compound, case, theory, remark, result
gas-phase dissociation 2-C5F8⁻ → C2F5 + CF3CC⁻, parent molecule: octafluoro-2-pentyne, ωB97M-V//ωB97X-D3(BJ), not checked against measurements, dissociation energy at 0 K 2.23 eV
substitutional Co on the Ru site at the Σ3 (111)[1-10] symmetric tilt grain boundary of CsCl-type RuAl, one solute per 0.62 nm² of boundary area, RPBE, not checked against measurements; the fracture surfaces are metastable, "Rice-Wang change in cleavage work per impurity atom (negative when embrittling), impurity at its minimum-energy site on either cleaved surface -0.51 eV"
the gas-phase dissociation SO2F2⁻ → SOF2⁻ + O, -, ωB97M-V//ωB97X-D3(BJ), not checked against measurements, dissociation energy at 0 K 4.22 eV
gas-phase reaction SiMe2(NMe2)2 → SiMe2(NMe2) + NMe2, -, PBE0-D3(BJ), -, "Si-N bond length to the leaving ligand in the reactant 1.725 Å; sum of Wiberg-Mayer bond orders to the leaving ligand 0.84; relaxed force constant of the dissociating bond 393 N/m; q_Bader(LG), reactant (LG = leaving group) -0.79 e; bond snapping energy (electronic, unrelaxed fragments) 402 kJ mol⁻¹"